Q: What does rev-vdW-DF2 give for InGeBiS (P3m1)?
A: The K0 is 31 GPa.

Q: What does LDA give for Al₄InAs₄Sb (R3m)?
A: The K0 is 66 GPa.

Task: estimate the PBEsol result for Al₂InNP₂ (Imm2).
Answer: K0 100 GPa

Q: What does PBEsol give for Pb₂Pt₂Al₄CaSr (Amm2)?
A: The K0 is 73 GPa.

Q: What does MACE-MPA-0 (machine-learned potential) give for GaAu₅Sb (P4/mmm)?
A: The K0 is 101 GPa.

Q: What does PBEsol give for NiPdSi₂ (Cm)?
A: The K0 is 165 GPa.

Task: estimate the PBEsol result for Al₂Ti₂CN (Imm2).
Answer: K0 162 GPa

Q: What does PBEsol give for Na₂CsSbSe₂S₂ (Fmm2)?
A: The K0 is 15 GPa.

Q: What does PBEsol give for WTa₂B₄ (Immm)?
A: The K0 is 320 GPa.

Q: What does PBEsol give for IrCu3 (Pmm2)?
A: The K0 is 213 GPa.

Task: estimate the MACE-MPA-0 (machine-learned potential) result for Al₄NP₃ (Amm2).
Answer: K0 98 GPa

Task: estimate the r2SCAN result for Ba₂NF (R-3m).
Answer: K0 53 GPa

Q: What does PET-OMAD-S (machine-learned potential) give for TaSiBi (P4/nmm)?
A: The K0 is 121 GPa.

Task: estimate the PET-MAD-S 1.6 (machine-learned potential) result for InPdHfMg (F-43m).
Answer: K0 103 GPa

Q: What does PBEsol give for AgPtSr₂N (P4/mmm)?
A: The K0 is 71 GPa.

Task: estimate the PBEsol result for SnPt₂Ti₂Si (P-4m2).
Answer: K0 165 GPa

Task: estimate the HSE06 result for In4NPAs2 (P3m1).
Answer: K0 70 GPa

Q: What does PBEsol give for TlBaSe₆I (P-6m2)?
A: The K0 is 22 GPa.

Task: estimate the PBEsol result for Al₂Zn₄Ba₂SiGe (Amm2).
Answer: K0 60 GPa

Task: estimate the EAM (force field) result for W₃Ta (Immm).
Answer: K0 274 GPa

Task: estimate the PBEsol result for Sc2Ag2C (R-3m).
Answer: K0 96 GPa

Task: estimate the PET-OMat-S+D3(BJ) (machine-learned potential) result for IrKSe₂ (R-3m).
Answer: K0 63 GPa

Q: What does PBEsol give for La2InGe (Amm2)?
A: The K0 is 58 GPa.

Task: estimate the HSE06 result for GaRuMg (Pmmm).
Answer: K0 110 GPa